Relaxed structures from a DFT study of RhF6 adsorbed on Si-terminated MnP-type RhSi(011) (axes b < a < c) precovered with 20.2 Rh per nm²

They can include metastable forms and reference structures, such as a clean host or a free molecule. Learned potentials proposed many of the starting structures, and made any amorphous part.

A slab (F6Rh81Si48), relaxed in rev-vdW-DF2 with the first 48 atoms held:
135
Lattice="13.2151 0 0 -5.5688 11.9845 0 0 0 27.5" pbc="T T F"
Si 12.645 1.027 6
Si 5.431 1.414 6
Si 7.949 4.023 6
Si 0.735 4.41 6
Si 3.253 7.019 6
Si 9.255 7.406 6
Si -1.443 10.016 6
Si 4.559 10.403 6
Rh 10.353 0.718 6.726
Rh 1.421 2.201 6.726
Rh 5.657 3.714 6.726
Rh 9.94 5.197 6.726
Rh 0.961 6.71 6.726
Rh 5.244 8.194 6.726
Rh -3.735 9.707 6.726
Rh 0.548 11.19 6.726
Rh 3.475 0.243 6.992
Rh 7.711 1.756 6.992
Rh -1.221 3.239 6.992
Rh 3.015 4.752 6.992
Rh 7.298 6.235 6.992
Rh -1.681 7.748 6.992
Rh 2.602 9.231 6.992
Rh 6.838 10.744 6.992
Si 3.701 2.543 7.718
Si 9.702 2.93 7.718
Si -0.995 5.539 7.718
Si 5.006 5.926 7.718
Si 7.524 8.535 7.718
Si 0.31 8.922 7.718
Si 2.828 11.531 7.718
Si -4.386 11.918 7.718
Si 0.161 2.173 8.795
Si 6.162 2.559 8.795
Si 8.68 5.169 8.795
Si 1.466 5.556 8.795
Si 3.984 8.165 8.795
Si -3.23 8.552 8.795
Si -0.712 11.161 8.795
Si 5.289 11.548 8.795
Rh 6.848 0.35 9.521
Rh 11.084 1.863 9.521
Rh 2.152 3.346 9.521
Rh 6.388 4.859 9.521
Rh -2.544 6.343 9.521
Rh 1.692 7.856 9.521
Rh 5.975 9.339 9.521
Rh -3.004 10.852 9.521
Rh 4.224 1.405 9.766
Rh 8.451 2.93 9.773
Rh -0.469 4.401 9.776
Rh 3.754 5.927 9.77
Rh 8.049 7.4 9.767
Rh -0.939 8.918 9.778
Rh 3.361 10.399 9.773
Rh 7.576 11.918 9.771
Si 1.966 1.067 10.547
Si 4.399 3.732 10.542
Si -0.291 6.72 10.547
Si 5.789 7.061 10.543
Si 8.211 9.733 10.547
Si 1.111 10.054 10.535
Si 9.091 0.738 10.557
Si 10.489 4.059 10.557
Si -2.498 9.687 11.531
Si 5.6 0.338 11.557
Si 11.593 0.738 11.569
Si 0.904 3.322 11.566
Si 6.895 3.726 11.565
Si 9.415 6.319 11.551
Si 2.207 6.724 11.569
Si 4.743 9.341 11.57
Rh 3.317 0.048 12.279
Rh 7.602 1.539 12.296
Rh -1.382 3.068 12.314
Rh 2.916 4.528 12.281
Rh 7.127 6.058 12.294
Rh -1.768 7.486 12.333
Rh 2.446 9.051 12.299
Rh 6.752 10.539 12.316
Rh 8.748 8.473 12.435
Rh -0.247 10 12.442
Rh 0.618 1.019 12.461
Rh 4.922 2.499 12.458
Rh 9.129 4.027 12.463
Rh 0.249 5.485 12.465
Rh 4.446 7.036 12.455
Rh 4.045 11.488 12.476
Si 9.543 2.003 13.75
Si 4.873 5.014 13.719
Si 0.221 7.999 13.716
Si 2.93 1.997 13.758
Si -1.743 5.088 13.783
Si 6.759 8.02 13.756
Si -4.491 11.001 13.804
Si 2.031 10.995 13.788
Rh 5.661 0.258 13.932
Rh 9.494 6.269 13.933
Rh -2.577 9.751 13.861
Rh 11.487 0.778 13.958
Rh 1.014 3.242 13.953
Rh 6.796 3.779 13.956
Rh 2.113 6.752 13.97
Rh 4.836 9.254 13.956
Rh -1.71 7.59 15.03
Rh 3.228 0.092 15.118
Rh -1.338 3.173 15.122
Rh 3.012 4.591 15.14
Rh -0.291 9.853 15.112
Rh 0.544 0.844 15.243
Rh 7.666 1.62 15.161
Rh 4.776 2.307 15.235
Rh 9.074 3.849 15.225
Rh 7.21 6.181 15.162
Rh 4.377 6.822 15.237
Rh 8.612 8.489 15.178
Rh 2.539 9.112 15.168
Rh 6.835 10.601 15.153
Rh 3.925 11.332 15.233
Rh 0.169 5.302 15.264
Rh 10.132 1.623 16.135
Rh 5.461 4.592 16.122
Rh 2.314 2.386 16.177
Rh -2.332 5.349 16.176
Rh 0.79 7.569 16.177
Rh 6.133 8.377 16.168
Rh 1.496 11.358 16.18
Rh -4.138 10.723 16.492
F -2.348 7.678 17.02
F -0.623 10.413 17.11
F 0.183 7.947 18.13
F -3.198 10.093 18.206
Rh -1.501 9.015 18.344
F -2.26 7.796 19.567
F -0.771 10.151 19.658

A slab (F6Rh81Si48), relaxed in rev-vdW-DF2 with the first 48 atoms held:
135
Lattice="13.2151 0 0 -5.5688 11.9845 0 0 0 27.5" pbc="T T F"
Si 12.645 1.027 6
Si 5.431 1.414 6
Si 7.949 4.023 6
Si 0.735 4.41 6
Si 3.253 7.019 6
Si 9.255 7.406 6
Si -1.443 10.016 6
Si 4.559 10.403 6
Rh 10.353 0.718 6.726
Rh 1.421 2.201 6.726
Rh 5.657 3.714 6.726
Rh 9.94 5.197 6.726
Rh 0.961 6.71 6.726
Rh 5.244 8.194 6.726
Rh -3.735 9.707 6.726
Rh 0.548 11.19 6.726
Rh 3.475 0.243 6.992
Rh 7.711 1.756 6.992
Rh -1.221 3.239 6.992
Rh 3.015 4.752 6.992
Rh 7.298 6.235 6.992
Rh -1.681 7.748 6.992
Rh 2.602 9.231 6.992
Rh 6.838 10.744 6.992
Si 3.701 2.543 7.718
Si 9.702 2.93 7.718
Si -0.995 5.539 7.718
Si 5.006 5.926 7.718
Si 7.524 8.535 7.718
Si 0.31 8.922 7.718
Si 2.828 11.531 7.718
Si -4.386 11.918 7.718
Si 0.161 2.173 8.795
Si 6.162 2.559 8.795
Si 8.68 5.169 8.795
Si 1.466 5.556 8.795
Si 3.984 8.165 8.795
Si -3.23 8.552 8.795
Si -0.712 11.161 8.795
Si 5.289 11.548 8.795
Rh 6.848 0.35 9.521
Rh 11.084 1.863 9.521
Rh 2.152 3.346 9.521
Rh 6.388 4.859 9.521
Rh -2.544 6.343 9.521
Rh 1.692 7.856 9.521
Rh 5.975 9.339 9.521
Rh -3.004 10.852 9.521
Rh 4.23 1.407 9.774
Rh 8.451 2.933 9.776
Rh -0.472 4.395 9.763
Rh 3.759 5.919 9.766
Rh 8.051 7.404 9.78
Rh -0.941 8.925 9.779
Rh 3.361 10.398 9.763
Rh 7.577 11.917 9.773
Si 9.087 0.744 10.544
Si 1.967 1.065 10.548
Si 4.409 3.734 10.537
Si -0.299 6.727 10.525
Si 8.219 9.728 10.55
Si 1.101 10.062 10.523
Si 10.48 4.069 10.558
Si 5.785 7.054 10.562
Si 2.222 6.699 11.524
Si 5.613 0.347 11.577
Si 11.586 0.729 11.562
Si 0.899 3.3 11.561
Si 6.915 3.743 11.578
Si 9.425 6.342 11.576
Si 4.74 9.326 11.564
Si -2.494 9.716 11.569
Rh 3.317 0.055 12.293
Rh 7.625 1.546 12.304
Rh -1.393 3.053 12.297
Rh 2.927 4.504 12.287
Rh 7.143 6.068 12.307
Rh -1.757 7.517 12.298
Rh 2.438 9.027 12.25
Rh 6.745 10.529 12.305
Rh 4.951 2.495 12.438
Rh 0.244 5.458 12.404
Rh -0.24 10.03 12.442
Rh 4.044 11.468 12.44
Rh 0.614 1.01 12.463
Rh 9.148 4.061 12.488
Rh 4.46 7.036 12.501
Rh 8.768 8.505 12.471
Si 2.929 2.12 13.696
Si -1.747 5.117 13.71
Si 0.233 7.999 13.676
Si 2.007 11.001 13.689
Si 9.5 2.042 13.82
Si 4.839 5.047 13.819
Si 6.732 8.009 13.756
Si -4.489 10.974 13.775
Rh 11.429 0.78 13.944
Rh 2.091 6.712 13.892
Rh 5.692 0.277 13.978
Rh 0.946 3.236 13.963
Rh 6.781 3.79 13.966
Rh 9.543 6.311 13.977
Rh 4.814 9.292 13.957
Rh -2.545 9.748 13.958
Rh 3.297 0.194 15.007
Rh -1.463 3.238 15.083
Rh -1.569 7.568 15.118
Rh 2.492 9.144 15.101
Rh 6.818 10.584 15.116
Rh 0.452 0.857 15.166
Rh 7.631 1.623 15.223
Rh 4.752 2.411 15.202
Rh 2.933 4.543 15.175
Rh 0.112 5.324 15.218
Rh 7.255 6.165 15.186
Rh 8.59 8.47 15.197
Rh -0.208 9.769 15.174
Rh 3.807 11.409 15.175
Rh 9.056 3.913 15.275
Rh 4.194 6.88 15.338
Rh 5.418 4.7 16.146
Rh 6.098 8.326 16.122
Rh 10.088 1.654 16.182
Rh 2.261 2.291 16.204
Rh 1.094 7.396 16.198
Rh -2.343 5.431 16.288
Rh -4.006 10.769 16.277
Rh 1.436 11.316 16.295
F 2.029 0.636 17.472
F -2.697 9.739 17.487
F -2.069 6.938 17.746
Rh -1.003 8.689 17.662
F 0.131 10.404 17.734
F 0.644 7.672 18.136
F -1.363 8.9 19.527

A slab (F6Rh81Si48), relaxed in rev-vdW-DF2 with the first 48 atoms held:
135
Lattice="13.2151 0 0 -5.5688 11.9845 0 0 0 27.5" pbc="T T F"
Si 12.645 1.027 6
Si 5.431 1.414 6
Si 7.949 4.023 6
Si 0.735 4.41 6
Si 3.253 7.019 6
Si 9.255 7.406 6
Si -1.443 10.016 6
Si 4.559 10.403 6
Rh 10.353 0.718 6.726
Rh 1.421 2.201 6.726
Rh 5.657 3.714 6.726
Rh 9.94 5.197 6.726
Rh 0.961 6.71 6.726
Rh 5.244 8.194 6.726
Rh -3.735 9.707 6.726
Rh 0.548 11.19 6.726
Rh 3.475 0.243 6.992
Rh 7.711 1.756 6.992
Rh -1.221 3.239 6.992
Rh 3.015 4.752 6.992
Rh 7.298 6.235 6.992
Rh -1.681 7.748 6.992
Rh 2.602 9.231 6.992
Rh 6.838 10.744 6.992
Si 3.701 2.543 7.718
Si 9.702 2.93 7.718
Si -0.995 5.539 7.718
Si 5.006 5.926 7.718
Si 7.524 8.535 7.718
Si 0.31 8.922 7.718
Si 2.828 11.531 7.718
Si -4.386 11.918 7.718
Si 0.161 2.173 8.795
Si 6.162 2.559 8.795
Si 8.68 5.169 8.795
Si 1.466 5.556 8.795
Si 3.984 8.165 8.795
Si -3.23 8.552 8.795
Si -0.712 11.161 8.795
Si 5.289 11.548 8.795
Rh 6.848 0.35 9.521
Rh 11.084 1.863 9.521
Rh 2.152 3.346 9.521
Rh 6.388 4.859 9.521
Rh -2.544 6.343 9.521
Rh 1.692 7.856 9.521
Rh 5.975 9.339 9.521
Rh -3.004 10.852 9.521
Rh 4.231 1.412 9.773
Rh 8.45 2.935 9.773
Rh -0.472 4.403 9.773
Rh 3.756 5.926 9.778
Rh 8.049 7.393 9.773
Rh -0.943 8.917 9.769
Rh 3.353 10.395 9.758
Rh 7.583 11.916 9.768
Si 9.083 0.755 10.529
Si 1.97 1.074 10.537
Si 8.237 9.713 10.529
Si 1.09 10.059 10.53
Si 4.393 3.737 10.559
Si 10.489 4.06 10.562
Si -0.297 6.721 10.557
Si 5.793 7.053 10.56
Si 11.603 0.701 11.532
Si 5.613 0.354 11.567
Si 0.911 3.353 11.574
Si 6.907 3.743 11.572
Si 9.423 6.31 11.574
Si 2.2 6.717 11.567
Si 4.721 9.32 11.552
Si -2.497 9.709 11.559
Rh 3.312 0.06 12.284
Rh 7.619 1.546 12.31
Rh -1.367 3.034 12.292
Rh 2.916 4.537 12.316
Rh 7.142 6.075 12.327
Rh -1.785 7.52 12.292
Rh 2.429 9.049 12.272
Rh 6.758 10.479 12.257
Rh -0.248 10.025 12.446
Rh 4.043 11.475 12.398
Rh 0.642 1.041 12.476
Rh 4.93 2.502 12.47
Rh 9.146 3.996 12.483
Rh 0.226 5.504 12.495
Rh 4.443 7.039 12.476
Rh 8.754 8.468 12.454
Si 2.912 2.068 13.74
Si 0.158 8.003 13.732
Si 2.012 11.043 13.668
Si -4.397 11.09 13.727
Si -1.779 4.957 13.798
Si 4.815 5.034 13.807
Si 6.712 8.088 13.771
Rh 11.516 0.698 13.854
Si 9.584 1.966 13.868
Rh 4.749 9.31 13.926
Rh -2.576 9.734 13.949
Rh 5.664 0.262 13.963
Rh 0.94 3.256 13.974
Rh 6.771 3.822 13.951
Rh 9.515 6.228 13.965
Rh 2.118 6.824 13.958
Rh 6.923 10.387 14.926
Rh 3.337 0.163 15.124
Rh 11.683 3.023 15.148
Rh 7.123 6.226 15.136
Rh 2.438 9.238 15.117
Rh 3.787 11.57 15.111
Rh 0.497 0.847 15.247
Rh 7.605 1.668 15.172
Rh 4.801 2.352 15.233
Rh 2.932 4.709 15.211
Rh -1.705 7.587 15.163
Rh 8.671 8.312 15.228
Rh -0.34 9.824 15.236
Rh 9.034 3.837 15.254
Rh 0.064 5.297 15.275
Rh 4.444 6.935 15.252
Rh 2.335 2.424 16.118
Rh 0.751 7.594 16.119
Rh 5.403 4.627 16.161
Rh -2.401 5.371 16.187
Rh -3.856 10.53 16.16
Rh 1.354 11.423 16.185
F 5.733 11.187 16.428
Rh 6.275 8.33 16.461
Rh 9.816 1.748 16.558
F -0.086 1.189 17.362
F -4.781 10.579 17.957
Rh 6.676 11.532 18.137
F 10.581 0.714 18.227
F 6.034 9.54 18.24
F 7.327 11.909 19.875
